Calculations on the (21-30) surface of PdBi (space group P63/mmc) with r²SCAN yield a work function Φ of 4.33 eV.